Calculations on Rb₃U₃NpS₈ (R3̄m) with r2SCAN+rVV10 yield a saturation magnetization of 0.31 T and a Fermi-level spin polarization of 100 %.

With DFT-r2SCAN, we obtain for GeO2 (I41/amd) a m_e* of 0.30 mₑ.

With DFT-r2SCAN, we obtain for Sr₂CaPd₄Sb₃ (P4̄m2) (remark: metallic, and in good metals electrons carry most of the heat) a B/G of 3.68, a longitudinal wave velocity of 3.75 km/s, a S-wave velocity V_S of 1.67 km/s, a v_m of 1.89 km/s, a Debye temperature of 195 K and a minimal lattice thermal conductivity (k_min) of 0.48 W/m·K.

With DFT-r2SCAN, we obtain for La2CuZn3Ge4 (P-4m2) an ω_p of 4.77 eV, a r.m.s. Fermi speed of 8.94 ×10⁵ m/s, a ρ_0 × λ of 22.5 ×10⁻¹⁶ Ω m², a plasma frequency along the direction where it is lowest of 1.67 eV, a max. plasma freq. of 5.72 eV and a figure of merit ρλ along the optimal transport axis of 16.1 ×10⁻¹⁶ Ω m².

With DFT-r2SCAN, we obtain for KZnIn6 (P4/mmm) a 3p-projected electron count per K site in the occupied bands of 6.0, a normalized first moment of the occupied K 3p projected density of states about E_F of -15.22 eV, a 3d-projected electron count per Zn site in the occupied bands of 10, a normalized first moment of the occupied Zn 3d projected density of states about E_F of -7.72 eV, a 5s-projected electron count per In site in the occupied bands of 1.2 and a normalized first moment of the occupied In 5s projected density of states about E_F of -5.57 eV.

With DFT-r2SCAN, we obtain for La2Au4ZnGa3 (P-4m2) an unscreened free-electron (Drude) plasma energy of 4.28 eV, a lowest bare plasma energy over all polarisations of 2.99 eV, a lowest plasmon energy ħω_pl of 11.45 eV, a plasmonic FOM (−Re ε/Im ε) at 633 nm of 0.35, a fraction of incident sunlight absorbed by an opaque specimen of 37 % and a luminous transmittance of a 10 nm thick film of 30 %.

Calculations on Rb₂HgNp₂Se₆ (C2/m) with r2SCAN+rVV10 yield a net magnetic moment μ of 0.0 μB per atom.

Calculations on MgNiGe (Pnma) with DFT-r2SCAN yield an unscreened free-electron (Drude) plasma energy of 4.61 eV, a lowest bare plasma energy over all polarisations of 3.52 eV, a lowest plasmon energy ħω_pl of 16.74 eV, a plasmonic FOM (−Re ε/Im ε) at 633 nm of 0.41, a fraction of incident sunlight absorbed by an opaque specimen of 39 % and a luminous transmittance of a 10 nm thick film of 35 %.

Calculations on Lu2OsB6 (Pbam) with DFT-r2SCAN yield an average QTAIM atomic volume of Lu of 11.9 Å3, an average QTAIM atomic volume of Os of 15.7 Å3 and an average QTAIM atomic volume of B of 8.7 Å3.

With DFT-r2SCAN, we obtain for HfCo₆Zn₆ (Immm) an electronic density of states at the Fermi level N(E_F) of 0.42 per eV per atom.

With DFT-r2SCAN, we obtain for the 119Sn Mössbauer effect in CaIrSn (Pnma) a tin isomer shift referenced to SnO₂ or CaSnO₃ of 1.66 mm/s, a ΔE_Q(Sn) of -0.84 mm/s, a tin electric field gradient (V_zz) of 9.51 ×10²¹ V/m² and an EFG asymmetry parameter η at the Sn site of 0.61.

Calculations on Hf₃Zr₂Ga₃ (P6₃/mcm) with DFT-r2SCAN yield an atomic volume of 20 Å3/atom.

With DFT-r2SCAN, we obtain for CaCuGa (Pnma) a ρ × λ (worst axis) of 23.9 ×10⁻¹⁶ Ω m².

Calculations on Zr5Sn4 (P63/mcm) with DFT-r2SCAN yield an unscreened free-electron (Drude) plasma energy of 2.86 eV, a lowest bare plasma energy over all polarisations of 2.30 eV, a lowest plasmon energy ħω_pl of 16.56 eV, a fraction of incident sunlight absorbed by an opaque specimen of 48 %, a luminous transmittance of a 10 nm thick film of 27 % and a spectral width of the hyperbolic regime of 0.00 eV.

With DFT-r2SCAN, we obtain for Ca₂MgAg₃Sn₄ (P4̄m2) a calcium electric field gradient (V_zz) of 1.41 ×10²¹ V/m², an EFG asymmetry parameter η at the Ca site of 0.15, a magnitude of the Ca quadrupole coupling constant of 1.39 MHz, a max. NQR freq. (Ca) of 0.297 MHz, a magnesium electric field gradient (V_zz) of -0.62 ×10²¹ V/m² and an EFG asymmetry parameter η at the Mg site of 0.00.

With DFT-r2SCAN, we obtain for Sc₆RuGe₂ (P6̄2m) a 4p-projected electron count per Ge site in the occupied bands of 3.5 and a normalized first moment of the occupied Ge 4p projected density of states about E_F of -2.45 eV.

With DFT-r2SCAN, we obtain for MgAu₅Zn₂ (Fmm2) a C_abs/V of a small sphere in water (400–700 nm) of 22 μm²/μm³ and a C_abs/V of a small sphere in water (700–1350 nm) of 1.7 μm²/μm³.

Calculations on KEuCu₂F₈ (I422) with DFT-r2SCAN yield a distance to the convex hull of 16 meV/atom, a cohesive energy E_c of 4.26 eV/atom and a crystallographic density D_x of 4.68 g/cm³.

With DFT-r2SCAN, we obtain for LaMgPtGe₂ (I4̄m2) a formation enthalpy of -0.9 eV/atom.

Calculations on Ti5WZn2 (I4/mmm) with DFT-r2SCAN yield a volume scaling exponent of the magnetic moment of 2.21 and a B of 128 GPa.

Calculations on W₂Fe₃Co (P6₃/mmc) with DFT-r2SCAN yield a Fermi-level density of states g(E_F) in the presence of SOC of 0.79 per eV per atom and a cohesive energy with SOC of 5.49 eV/atom.

With DFT-r2SCAN, we obtain for LuGeO₃Cl (C2/m) a formation enthalpy of -2.6 eV/atom.

Calculations on Ag₂ScCl₅ (Cmcm) with DFT-r2SCAN yield a r2SCAN gap without SOC of 2.82 eV.

With DFT-r2SCAN, we obtain for InRhSbO₆ (P3̄1c) a formation enthalpy of -1.4 eV/atom.

With r2SCAN+SOC, we obtain for Ba₄SbPO (I4mm) a valence-band spin splitting of 0.00 meV and a conduction-band spin splitting of 0.00 meV.

With DFT-r2SCAN, we obtain for RhCuAg (P4/nmm) a formation enthalpy of 0.1 eV/atom.

Calculations on NaMn₅Br₁₂ (C2/m) with r2SCAN+U+rVV10 shifted to the HSE06 gap yield a refractive index at 589 nm for light polarized at 25° to a of 1.72, a 589 nm refractive index for polarization 38° off the c-axis of 1.93 and a refractive index for 589 nm light polarised at an angle of 45° to the b-axis of 1.96.

With DFT-r2SCAN, we obtain for Ca4LaAg2 (P21/m) an electronic density of states at the Fermi level N(E_F) of 0.83 per eV per atom.

With r2SCAN+U+rVV10, we obtain for CsMnI2Cl (P4/mmm) a calculated direct gap E_g^dir of 2.73 eV and a calculated E_g (with SOC) of 2.57 eV.

Calculations on YCrAs₃ (Pmc2₁) with DFT-r2SCAN yield a formation enthalpy of -0.8 eV/atom.

Calculations on Sr2Pd6P (C2/m) with DFT-r2SCAN yield a ρ × λ (worst axis) of 24.4 ×10⁻¹⁶ Ω m².

Calculations on YSc₅P₆ (C2/m) with DFT-r2SCAN yield a ρ × λ (worst axis) of 56.2 ×10⁻¹⁶ Ω m².